DFT results

We ran optB88-vdW//rev-vdW-DF2 on the reaction Ir(EtCp)(chd)* → Ir(cyclo[CH2CHCHCHCHCH])(EtCp)* + H* on Ir(211) (chd: 1,3-cyclohexadiene) (remark: this method puts whole depositions too far uphill) and found that its surface reaction energy ΔE, each adsorbate in its own cell is -1.22 eV.
We ran rev-vdW-DF2 on H transfer from adsorbed SiH₃I to the Si/Ti-terminated C54-TiSi₂(131) surface (unit cell with a < b < c) to give SiH₂I* and H* (remark: not checked against measurements) and found that its surface reaction energy ΔE, each adsorbate in its own cell is -0.46 eV.
We ran RPBE//rev-vdW-DF2 on BH₂Cl(ads) → BHCl(ads) + H(ads) on the Cu(111) surface (remark: not checked against measurements) and found that its surface reaction energy ΔE, each adsorbate in its own cell is 0.20 eV.
We ran rev-vdW-DF2//r2SCAN+rVV10 on the reaction C5H7N2* + H2 → IMe + H* at a full inhibitor layer of 1,3-dimethylimidazol-2-ylidene (bound by IMe → C5H7N2* + ½ H2; 2.6 per nm²) on pristine Mo(110) (in-plane cell area 1.54 nm²) (remark: r2SCAN+rVV10 missed its lab check on layers' densities and losses) and found that its energy of the adsorbed products relative to the separated reactants is -0.79 eV, its ΔEr for non-interacting reactants going to non-interacting products is 1.91 eV, its reaction energy from the separated reactants to the separated products, with the surface annealed is 1.67 eV and its product desorption energy is 2.70 eV.
We ran rev-vdW-DF2//r2SCAN+rVV10 on the reaction O-H* + SiH(NMe2)3 → O-SiH(NMe2)2* + HNMe2 (first ligand exchange) on α-phase Al₂O₃(0001) surface after hydroxylation, with an areal density of bridging OH of 15.3 nm⁻² (in-plane supercell area 1.37 nm²) (remark: not checked against measurements) and found that its energy change on going from the separated reactants to the separated products is -0.81 eV, its reaction energy ΔE, separated reactants → adsorbed products (before desorption) is -0.97 eV and its E_des of the gaseous product is 0.16 eV.
When the reaction AlHF2* → AlHF* + F* on Al-terminated RuAl(100) is calculated with optB88-vdW//rev-vdW-DF2 (remark: this method puts whole depositions too far uphill), the surface reaction energy ΔE, each adsorbate in its own cell is 0.49 eV.
We ran r2SCAN+rVV10 on the reaction In-O + H2O → In-OH + H-O of one molecule with one In-O bond in amorphous phase of InGaZnO₄ (for one 2.13 Å bond chosen for a low-energy transition state, attacked In bonded to 5 O, leaving O bonded to 1 Ga and 2 In at 94° and 120° to that bond) (remark: this method missed its lab check on reaction energies; a learned potential made the glass; other bonds change too; the search is unsure in glasses with a metal; the attacked bond doesn't fully break) and found that its overall reaction energy from the free gas molecule and guest-free glass to the product (negative if downhill) is -0.14 eV.
We ran RPBE//rev-vdW-DF2 on bond cleavage in MoOCl* yielding MoO* and Cl* on the Mo/N-terminated (001) facet of β-phase Mo₂N (remark: this method puts whole depositions too far uphill) and found that its surface reaction energy ΔE, each adsorbate in its own cell is 1.00 eV.
When the reaction N2H4* + O* → NH2NH* + OH* on W(110) is calculated with optB88-vdW//rev-vdW-DF2 (remark: not checked against measurements), the surface reaction energy ΔE, each adsorbate in its own cell is -0.03 eV.
We ran rev-vdW-DF2 on H–I bond scission in HI* to give H* and I* on Si-terminated tetragonal MoSi₂(112) in the presence of 14.5 preadsorbed O per nm² (slab cell with a surface area of 1.24 nm²) (remark: not checked against measurements; the surface itself rearranges; the layer has a lower arrangement that the search missed; may include a further rebuilding of the surface; the products may have a lower form, or attract) and found that its surface reaction energy ΔE, each adsorbate in its own cell is -1.56 eV.
We ran r2SCAN+rVV10 on the reaction O-H* + Ru(dmpd)2 → O-Ru(dmpd)* + Hdmpd (Ru(dmpd)2 = bis(2,4-dimethylpentadienyl)ruthenium) at a full inhibitor layer of acetic acid (bound by AcOH + OH* → C2H3O2* + H2O; 3.4 per nm²) on non-crystalline SiO₂ with 4.1 surface OH groups per square nanometer (in-plane cell area 1.45 nm²) (remark: not checked against measurements; one patch of a glass that a learned potential made; the slab has a lower form) and found that its energy of the adsorbed products relative to the separated reactants is 0.43 eV and its ΔEr for non-interacting reactants going to non-interacting products is 0.50 eV.
When the reaction MoCl5 → MoCl4* + Cl* at a full inhibitor layer of thiophene (bound by thiophene → C4H3S* + ½ H2; 3.9 per nm²) on clean TiN (100) facet (in-plane cell area 1.78 nm²) is calculated with r2SCAN+rVV10 (remark: not checked against measurements), the energy of the adsorbed products relative to the separated reactants is -1.96 eV.